Calculated properties

Bi2GeO5 in Cmc21 by evGW@r2SCAN => E_onset (α = 10 μm⁻¹) 5.363 eV, reflectance (589 nm) 13.36 %, n(589 nm) 2.152, extinction coefficient at 589 nm 0.000, n(193 nm) 2.971, extinction coefficient at 193 nm 1.187
Ti2ZnAl3 in P63/mmc, neutral V(Ti), calculated in a cell of 36 atoms by r²SCAN => density of electronic states g(E) within roughly 0.4 eV on either side of the Fermi level 0.563 states/eV per atom
LaAg4Sn in F-43m, neutral V(Sn), 24-atom simulation cell, with respect to the elemental phases by HSE06 (remark: doubtful: it includes the strain energy of another functional's geometry) => formation energy E_f 0.32 eV
Zn6S5Te in C2 by r2SCAN+D3(BJ)-ATM => cell volume per atom 20.7 Å3/atom
rock-salt AgCl in Fm-3m, (001) facet, 8.2 Å thick film by TPSS => IP 5.43 eV; vs observed: AgCl (Fm-3m): ionisation energy 6 eV (photoemission threshold)
CoPt5Ni6 in Immm by PBEsol+DMFT => largest screened d-shell local moment in the paramagnetic phase 1.605 μ_B, maximum short-time (τ = 0) d-shell moment 1.898 μ_B, quasiparticle mass enhancement 2.527
BaInP in Pnma, (100) facet, 3.8 Å thick film by HSE06 => IP 3.23 eV
VCo2Ga3 in P4/mmm, Si substituting for Ga (13-fold site), 1 in 12 by SevenNet-0 (machine-learned potential) => substitution energy -0.82 eV
La3AlN in R-3m, As(N), substituted fraction x = 1/7 by optPBE-vdW (remark: doubtful: it includes the strain energy of another functional's geometry) => substitution energy 2.50 eV
Ca4YSe5 in I4/mmm by PBEsol => frequency of the lowest Γ-point optical mode (negative values denote imaginary frequencies) 49.57 cm-1
CdTe in Pbca, (010) facet, 4.6 Å thick film by HSE06 => γ_surf 0.14 J/m²
WC-type NbN in P-6m2, Zn(Nb), 12.5% Zn-doped by MS-PBEl => density of electronic states g(E) within roughly 0.4 eV on either side of the Fermi level 0.406 states/eV per atom